{"formula": "a-InGaZnO4 obtained at a quenching rate of 270 K ps⁻¹", "case": "O vacancy (charge +1; the missing O was bonded to 1 In, 1 Ga and 1 Zn; nearest metals Zn at 1.7 Å, Ga at 2.1 Å, In at 2.5 Å, Ga at 3.2 Å and Ga at 3.5 Å)", "xc": "DFT (r2SCAN)", "remark": "not checked against measurements; a learned potential made the glass; this form is never the stable one in HSE06", "In, Ga and H hyperfine-induced ESR width (SD of the full spectrum about its centre) [mT]": 44.0, "root-mean-square width of the entire electron spin resonance spectrum arising from indium, gallium and hydrogen hyperfine interactions (neglecting the nucleus that broadens it most) [mT]": 14.0, "normalized participation ratio of the spin density (~170-atom cell)": 0.054}
{"formula": "amorphous indium-gallium oxide (1:1 In:Ga)", "case": "O vacancy (charge +1; the missing O was bonded to 3 Ga; nearest metals Ga at 1.8 Å, Ga at 2.5 Å, Ga at 2.7 Å, In at 3.0 Å and Ga at 3.3 Å)", "xc": "DFT (r2SCAN)", "remark": "not checked against measurements; a learned potential made the glass; it may ionize in a larger cell; this form is never the stable one in HSE06", "In, Ga and H hyperfine-induced ESR width (SD of the full spectrum about its centre) [mT]": 95.8, "root-mean-square width of the entire electron spin resonance spectrum arising from indium, gallium and hydrogen hyperfine interactions (neglecting the nucleus that broadens it most) [mT]": 39.2, "normalized participation ratio of the spin density (~180-atom cell)": 0.039}
{"formula": "amorphous InGaZnO_x (In/Ga/Zn molar ratio 3/1/1)", "case": "O vacancy (charge +1; the missing O was bonded to 4 In; nearest metals In at 1.9 Å, In at 2.1 Å, In at 2.3 Å, In at 2.8 Å and Zn at 3.8 Å)", "xc": "DFT (r2SCAN)", "remark": "not checked against measurements; a learned potential made the glass; the structure isn't a minimum in HSE06; this form is never the stable one in HSE06", "In, Ga and H hyperfine-induced ESR width (SD of the full spectrum about its centre) [mT]": 225.9, "root-mean-square width of the entire electron spin resonance spectrum arising from indium, gallium and hydrogen hyperfine interactions (neglecting the nucleus that broadens it most) [mT]": 91.3, "normalized participation ratio of the spin density (~170-atom cell)": 0.062}
{"formula": "amorphous indium-zinc oxide (1:3 In:Zn)", "case": "O vacancy holding two H (charge +1; as two H on metals; the missing O was bonded to 2 In and 2 Zn; nearest metals Zn at 1.8 Å, Zn at 2.4 Å, In at 2.5 Å, In at 2.6 Å and Zn at 2.7 Å)", "xc": "LAK on r²SCAN geometries", "remark": "not checked against measurements; a learned potential made the glass; the structure isn't a minimum in HSE06; this form is never the stable one in HSE06", "In, Ga and H hyperfine-induced ESR width (SD of the full spectrum about its centre) [mT]": 12.9, "root-mean-square width of the entire electron spin resonance spectrum arising from indium, gallium and hydrogen hyperfine interactions (neglecting the nucleus that broadens it most) [mT]": 9.2, "normalized participation ratio of the spin density (~150-atom cell)": 0.083}
{"formula": "amorphous InGaZnO_x (In/Ga/Zn molar ratio 1/4/1)", "case": "O vacancy (charge +1; the missing O was bonded to 1 In and 1 Ga; nearest metals Ga at 1.9 Å, In at 1.9 Å, Ga at 2.7 Å, Zn at 3.0 Å and Ga at 3.6 Å)", "xc": "HSE06 on r²SCAN geometries", "remark": "not checked against measurements; a learned potential made the glass; this form is never the stable one in HSE06", "In, Ga and H hyperfine-induced ESR width (SD of the full spectrum about its centre) [mT]": 194.0, "root-mean-square width of the entire electron spin resonance spectrum arising from indium, gallium and hydrogen hyperfine interactions (neglecting the nucleus that broadens it most) [mT]": 50.8, "normalized participation ratio of the spin density (~170-atom cell)": 0.041}
{"formula": "amorphous indium-zinc oxide (5:1 In:Zn)", "case": "O vacancy (charge +1; the missing O was bonded to 1 In and 2 Zn; nearest metals Zn at 1.8 Å, In at 2.0 Å, Zn at 2.3 Å, In at 3.1 Å and In at 3.6 Å)", "xc": "DFT (r2SCAN)", "remark": "not checked against measurements; a learned potential made the glass; it may ionize in a larger cell; this form is never the stable one in HSE06", "In, Ga and H hyperfine-induced ESR width (SD of the full spectrum about its centre) [mT]": 213.1, "root-mean-square width of the entire electron spin resonance spectrum arising from indium, gallium and hydrogen hyperfine interactions (neglecting the nucleus that broadens it most) [mT]": 15.9, "normalized participation ratio of the spin density (~170-atom cell)": 0.061}
{"formula": "amorphous InGaZnO_x (In/Ga/Zn molar ratio 3/2/1)", "case": "O vacancy holding one H (charge 0; with one electron trapped on metals)", "xc": "DFT (r2SCAN)", "remark": "not checked against measurements; a learned potential made the glass; such forms are almost never the stable ones; most sites may ionize in a larger cell", "average overall EPR linewidth (standard deviation) from In, Ga and H hyperfine interactions for 7 sites [mT]": 277.6, "minimum standard deviation of the full EPR spectrum due to In, Ga and H hyperfine coupling among 7 sites [mT]": 64.7, "second-moment width √M2 of the whole EPR spectrum from In, Ga and H hyperfine couplings (highest of 7 sites) [mT]": 525.6, "1σ spread over 7 sites in the rms width of the full EPR spectrum due to In, Ga and H hyperfine splittings [mT]": 179.3}
{"formula": "amorphous InGaZnO_x (In/Ga/Zn molar ratio 1/3/2)", "case": "O vacancy holding one H (charge 0; as H on metal; the missing O was bonded to 1 In, 1 Ga and 2 Zn; nearest metals Ga at 1.6 Å, Zn at 1.9 Å, In at 2.6 Å, Zn at 2.6 Å and Zn at 3.6 Å)", "xc": "HSE06 on r²SCAN geometries", "remark": "not checked against measurements; a learned potential made the glass; it may ionize in a larger cell; this form is never the stable one in HSE06", "In, Ga and H hyperfine-induced ESR width (SD of the full spectrum about its centre) [mT]": 219.7, "root-mean-square width of the entire electron spin resonance spectrum arising from indium, gallium and hydrogen hyperfine interactions (neglecting the nucleus that broadens it most) [mT]": 4.9, "normalized participation ratio of the spin density (~170-atom cell)": 0.039}
{"formula": "amorphous gallium-zinc oxide (2:1 Ga:Zn)", "case": "O vacancy holding one H (charge 0; as H on metal; the missing O was bonded to 3 Ga; nearest metals Ga at 1.6 Å, Ga at 1.9 Å, Ga at 2.1 Å, Ga at 3.6 Å and Ga at 3.6 Å)", "xc": "DFT (r2SCAN)", "remark": "not checked against measurements; a learned potential made the glass; this form is never the stable one in HSE06", "In, Ga and H hyperfine-induced ESR width (SD of the full spectrum about its centre) [mT]": 71.2, "root-mean-square width of the entire electron spin resonance spectrum arising from indium, gallium and hydrogen hyperfine interactions (neglecting the nucleus that broadens it most) [mT]": 47.3, "normalized participation ratio of the spin density (~170-atom cell)": 0.049}
{"formula": "amorphous Ga2O3", "case": "interstitial H (charge 0; as a hydroxyl; nearest metals Ga at 2.1 Å, Ga at 2.4 Å, Ga at 2.6 Å, Ga at 2.9 Å and Ga at 3.4 Å)", "xc": "HSE06 on r²SCAN geometries", "remark": "not checked against measurements; a learned potential made the glass; this form is never the stable one in HSE06", "In, Ga and H hyperfine-induced ESR width (SD of the full spectrum about its centre) [mT]": 116.2, "root-mean-square width of the entire electron spin resonance spectrum arising from indium, gallium and hydrogen hyperfine interactions (neglecting the nucleus that broadens it most) [mT]": 2.7, "normalized participation ratio of the spin density (~180-atom cell)": 0.022}
{"formula": "amorphous indium-gallium oxide (3:1 In:Ga)", "case": "O vacancy (charge +1; the missing O was bonded to 3 In and 1 Ga; nearest metals Ga at 1.9 Å, In at 2.1 Å, In at 2.4 Å, In at 2.5 Å and In at 3.7 Å)", "xc": "LAK on r²SCAN geometries", "remark": "not checked against measurements; a learned potential made the glass; this form is never the stable one in HSE06", "In, Ga and H hyperfine-induced ESR width (SD of the full spectrum about its centre) [mT]": 56.6, "root-mean-square width of the entire electron spin resonance spectrum arising from indium, gallium and hydrogen hyperfine interactions (neglecting the nucleus that broadens it most) [mT]": 39.0, "normalized participation ratio of the spin density (~180-atom cell)": 0.054}
{"formula": "amorphous InGaZnO_x (In/Ga/Zn molar ratio 1/3/6)", "case": "O vacancy (charge +1; the missing O was bonded to 2 Ga and 2 Zn; nearest metals Ga at 1.8 Å, Zn at 1.9 Å, Ga at 2.4 Å, Zn at 2.4 Å and Ga at 3.5 Å)", "xc": "HSE06 on r²SCAN geometries", "remark": "not checked against measurements; a learned potential made the glass; this form is never the stable one in HSE06", "In, Ga and H hyperfine-induced ESR width (SD of the full spectrum about its centre) [mT]": 102.5, "root-mean-square width of the entire electron spin resonance spectrum arising from indium, gallium and hydrogen hyperfine interactions (neglecting the nucleus that broadens it most) [mT]": 2.6, "normalized participation ratio of the spin density (~150-atom cell)": 0.032}
{"formula": "amorphous InGaZnO_x (In/Ga/Zn molar ratio 2/3/1)", "case": "O vacancy holding one H (charge 0; as H on metal; the missing O was bonded to 1 In and 2 Ga; nearest metals In at 2.0 Å, Zn at 2.2 Å, In at 3.1 Å, Ga at 3.2 Å and Ga at 3.2 Å)", "xc": "HSE06 on r²SCAN geometries", "remark": "not checked against measurements; a learned potential made the glass; this form is never the stable one in HSE06", "In, Ga and H hyperfine-induced ESR width (SD of the full spectrum about its centre) [mT]": 471.1, "root-mean-square width of the entire electron spin resonance spectrum arising from indium, gallium and hydrogen hyperfine interactions (neglecting the nucleus that broadens it most) [mT]": 23.2, "normalized participation ratio of the spin density (~170-atom cell)": 0.033}
{"formula": "amorphous Ga-Zn oxide (Ga:Zn = 1:1)", "case": "O vacancy (charge +1; the missing O was bonded to 2 Ga and 1 Zn; nearest metals Ga at 1.8 Å, Zn at 2.0 Å, Ga at 2.7 Å, Ga at 3.5 Å and Ga at 3.6 Å)", "xc": "DFT (r2SCAN)", "remark": "not checked against measurements; a learned potential made the glass; this form is never the stable one in HSE06", "In, Ga and H hyperfine-induced ESR width (SD of the full spectrum about its centre) [mT]": 106.8, "root-mean-square width of the entire electron spin resonance spectrum arising from indium, gallium and hydrogen hyperfine interactions (neglecting the nucleus that broadens it most) [mT]": 1.4, "normalized participation ratio of the spin density (~160-atom cell)": 0.027}
{"formula": "amorphous indium-gallium oxide (1:5 In:Ga)", "case": "O vacancy holding one H (charge 0; as H on metal; the missing O was bonded to 3 Ga; nearest metals Ga at 1.7 Å, Ga at 1.9 Å, Ga at 2.2 Å, In at 3.1 Å and Ga at 3.4 Å)", "xc": "DFT (r2SCAN)", "remark": "not checked against measurements; a learned potential made the glass; this form is never the stable one in HSE06", "In, Ga and H hyperfine-induced ESR width (SD of the full spectrum about its centre) [mT]": 663.5, "root-mean-square width of the entire electron spin resonance spectrum arising from indium, gallium and hydrogen hyperfine interactions (neglecting the nucleus that broadens it most) [mT]": 11.7, "normalized participation ratio of the spin density (~180-atom cell)": 0.029}
{"formula": "amorphous InGaZnO_x (In/Ga/Zn molar ratio 2/1/2)", "case": "O vacancy (charge +1; the missing O was bonded to 2 In and 2 Zn; nearest metals Zn at 1.8 Å, Zn at 1.9 Å, In at 2.2 Å, In at 2.6 Å and Ga at 3.3 Å)", "xc": "LAK on r²SCAN geometries", "remark": "not checked against measurements; a learned potential made the glass; it may ionize in a larger cell; this form is never the stable one in HSE06", "In, Ga and H hyperfine-induced ESR width (SD of the full spectrum about its centre) [mT]": 21.6, "root-mean-square width of the entire electron spin resonance spectrum arising from indium, gallium and hydrogen hyperfine interactions (neglecting the nucleus that broadens it most) [mT]": 8.4, "normalized participation ratio of the spin density (~160-atom cell)": 0.077}
{"formula": "amorphous indium-gallium oxide (1:2 In:Ga)", "case": "O vacancy (charge +1; the missing O was bonded to 2 In and 1 Ga; nearest metals Ga at 1.9 Å, In at 2.1 Å, In at 2.7 Å, Ga at 3.5 Å and Ga at 3.5 Å)", "xc": "HSE06 on r²SCAN geometries", "remark": "not checked against measurements; a learned potential made the glass; this form is never the stable one in HSE06", "In, Ga and H hyperfine-induced ESR width (SD of the full spectrum about its centre) [mT]": 166.3, "root-mean-square width of the entire electron spin resonance spectrum arising from indium, gallium and hydrogen hyperfine interactions (neglecting the nucleus that broadens it most) [mT]": 49.3, "normalized participation ratio of the spin density (~180-atom cell)": 0.039}
{"formula": "amorphous gallium-zinc oxide (1:5 Ga:Zn)", "case": "O vacancy (charge +1; the missing O was bonded to 1 Ga and 2 Zn; nearest metals Ga at 1.8 Å, Zn at 1.9 Å, Zn at 2.0 Å, Zn at 3.2 Å and Ga at 3.2 Å)", "xc": "DFT (r2SCAN)", "remark": "not checked against measurements; a learned potential made the glass; this form is never the stable one in HSE06", "In, Ga and H hyperfine-induced ESR width (SD of the full spectrum about its centre) [mT]": 21.2, "root-mean-square width of the entire electron spin resonance spectrum arising from indium, gallium and hydrogen hyperfine interactions (neglecting the nucleus that broadens it most) [mT]": 1.6, "normalized participation ratio of the spin density (~150-atom cell)": 0.082}
{"formula": "amorphous InGaZnO_x (In/Ga/Zn molar ratio 2/1/1)", "case": "O vacancy (charge +1; the missing O was bonded to 1 In, 2 Ga and 1 Zn; nearest metals Ga at 1.8 Å, Ga at 1.9 Å, In at 2.2 Å, Zn at 2.2 Å and In at 3.7 Å)", "xc": "HSE06 on r²SCAN geometries", "remark": "not checked against measurements; a learned potential made the glass; this form is never the stable one in HSE06", "In, Ga and H hyperfine-induced ESR width (SD of the full spectrum about its centre) [mT]": 82.2, "root-mean-square width of the entire electron spin resonance spectrum arising from indium, gallium and hydrogen hyperfine interactions (neglecting the nucleus that broadens it most) [mT]": 31.8, "normalized participation ratio of the spin density (~170-atom cell)": 0.082}
{"formula": "amorphous In-Ga-Zn oxide (In:Ga:Zn = 4:1:1)", "case": "O vacancy (charge +1; the missing O was bonded to 4 In; nearest metals In at 1.8 Å, In at 2.1 Å, In at 2.2 Å, In at 2.6 Å and In at 3.6 Å)", "xc": "HSE06 on r²SCAN geometries", "remark": "not checked against measurements; a learned potential made the glass; this form is never the stable one in HSE06", "In, Ga and H hyperfine-induced ESR width (SD of the full spectrum about its centre) [mT]": 220.6, "root-mean-square width of the entire electron spin resonance spectrum arising from indium, gallium and hydrogen hyperfine interactions (neglecting the nucleus that broadens it most) [mT]": 71.1, "normalized participation ratio of the spin density (~170-atom cell)": 0.060}
{"formula": "amorphous indium-zinc oxide (2:1 In:Zn)", "case": "O vacancy holding two H (charge +1; as two H on metals; the missing O was bonded to 3 In and 1 Zn; nearest metals In at 2.2 Å, In at 2.2 Å, In at 2.5 Å, Zn at 2.6 Å and In at 3.3 Å)", "xc": "HSE06 on r²SCAN geometries", "remark": "not checked against measurements; a learned potential made the glass; the structure isn't a minimum in HSE06; this form is never the stable one in HSE06", "In, Ga and H hyperfine-induced ESR width (SD of the full spectrum about its centre) [mT]": 24.1, "root-mean-square width of the entire electron spin resonance spectrum arising from indium, gallium and hydrogen hyperfine interactions (neglecting the nucleus that broadens it most) [mT]": 17.9, "normalized participation ratio of the spin density (~170-atom cell)": 0.036}
{"formula": "amorphous gallium-zinc oxide (5:1 Ga:Zn)", "case": "O vacancy holding one H (charge 0; as H on metal; the missing O was bonded to 3 Ga; nearest metals Ga at 1.9 Å, Ga at 1.9 Å, Ga at 2.0 Å, Ga at 3.6 Å and Zn at 3.7 Å)", "xc": "DFT (r2SCAN)", "remark": "not checked against measurements; a learned potential made the glass; this form is never the stable one in HSE06", "In, Ga and H hyperfine-induced ESR width (SD of the full spectrum about its centre) [mT]": 69.3, "root-mean-square width of the entire electron spin resonance spectrum arising from indium, gallium and hydrogen hyperfine interactions (neglecting the nucleus that broadens it most) [mT]": 48.6, "normalized participation ratio of the spin density (~170-atom cell)": 0.041}
{"formula": "amorphous indium-zinc oxide (1:5 In:Zn)", "case": "interstitial H (charge 0; as H on metal; nearest metals Zn at 1.7 Å, Zn at 1.7 Å, Zn at 2.4 Å, Zn at 2.5 Å and Zn at 2.9 Å)", "xc": "LAK on r²SCAN geometries", "remark": "not checked against measurements; a learned potential made the glass; the structure isn't a minimum in HSE06; this form is never the stable one in HSE06", "In, Ga and H hyperfine-induced ESR width (SD of the full spectrum about its centre) [mT]": 12.7, "root-mean-square width of the entire electron spin resonance spectrum arising from indium, gallium and hydrogen hyperfine interactions (neglecting the nucleus that broadens it most) [mT]": 6.2, "normalized participation ratio of the spin density (~150-atom cell)": 0.068}
{"formula": "amorphous gallium-zinc oxide (1:2 Ga:Zn)", "case": "O vacancy (charge +1; the missing O was bonded to 1 Ga and 2 Zn; nearest metals Ga at 1.7 Å, Zn at 1.9 Å, Zn at 2.3 Å, Ga at 3.0 Å and Ga at 3.5 Å)", "xc": "HSE06 on r²SCAN geometries", "remark": "not checked against measurements; a learned potential made the glass; this form is never the stable one in HSE06", "In, Ga and H hyperfine-induced ESR width (SD of the full spectrum about its centre) [mT]": 84.1, "root-mean-square width of the entire electron spin resonance spectrum arising from indium, gallium and hydrogen hyperfine interactions (neglecting the nucleus that broadens it most) [mT]": 1.5, "normalized participation ratio of the spin density (~160-atom cell)": 0.039}
{"formula": "amorphous In-Ga-Zn oxide (In:Ga:Zn = 5:1:6)", "case": "O vacancy holding one H (charge 0; with one electron trapped on metals)", "xc": "HSE06 on r²SCAN geometries", "remark": "not checked against measurements; a learned potential made the glass; such forms are almost never the stable ones; most sites may ionize in a larger cell; some sites aren't minima in HSE06", "average overall EPR linewidth (standard deviation) from In, Ga and H hyperfine interactions for 6 sites [mT]": 248.4, "minimum standard deviation of the full EPR spectrum due to In, Ga and H hyperfine coupling among 6 sites [mT]": 40.7, "second-moment width √M2 of the whole EPR spectrum from In, Ga and H hyperfine couplings (highest of 6 sites) [mT]": 497.3, "1σ spread over 6 sites in the rms width of the full EPR spectrum due to In, Ga and H hyperfine splittings [mT]": 176.9}
{"formula": "amorphous indium-zinc oxide (1:2 In:Zn)", "case": "O vacancy (charge +1; the missing O was bonded to 1 In and 3 Zn; nearest metals Zn at 1.9 Å, Zn at 2.5 Å, In at 2.5 Å, Zn at 2.7 Å and Zn at 3.0 Å)", "xc": "LAK on r²SCAN geometries", "remark": "not checked against measurements; a learned potential made the glass; this form is never the stable one in HSE06", "In, Ga and H hyperfine-induced ESR width (SD of the full spectrum about its centre) [mT]": 174.3, "root-mean-square width of the entire electron spin resonance spectrum arising from indium, gallium and hydrogen hyperfine interactions (neglecting the nucleus that broadens it most) [mT]": 3.9, "normalized participation ratio of the spin density (~160-atom cell)": 0.061}
{"formula": "amorphous InGaZnO_x (In/Ga/Zn molar ratio 3/1/2)", "case": "O vacancy (charge +1; the missing O was bonded to 1 In, 2 Ga and 1 Zn; nearest metals In at 1.8 Å, Ga at 2.1 Å, Zn at 2.1 Å, Ga at 2.2 Å and In at 3.8 Å)", "xc": "DFT (r2SCAN)", "remark": "not checked against measurements; a learned potential made the glass; it may ionize in a larger cell; this form is never the stable one in HSE06", "In, Ga and H hyperfine-induced ESR width (SD of the full spectrum about its centre) [mT]": 531.3, "root-mean-square width of the entire electron spin resonance spectrum arising from indium, gallium and hydrogen hyperfine interactions (neglecting the nucleus that broadens it most) [mT]": 32.8, "normalized participation ratio of the spin density (~170-atom cell)": 0.045}
{"formula": "amorphous InGaZnO_x (In/Ga/Zn molar ratio 1/2/1)", "case": "interstitial H (charge 0; with a neutral H atom or a hole on O)", "xc": "HSE06 on r²SCAN geometries", "remark": "not checked against measurements; a learned potential made the glass; such forms are almost never the stable ones; some sites aren't minima in HSE06; some sites ionize in HSE06", "average overall EPR linewidth (standard deviation) from In, Ga and H hyperfine interactions for 9 sites [mT]": 20.3, "minimum standard deviation of the full EPR spectrum due to In, Ga and H hyperfine coupling among 9 sites [mT]": 15.3, "second-moment width √M2 of the whole EPR spectrum from In, Ga and H hyperfine couplings (highest of 9 sites) [mT]": 27.2, "1σ spread over 9 sites in the rms width of the full EPR spectrum due to In, Ga and H hyperfine splittings [mT]": 3.2}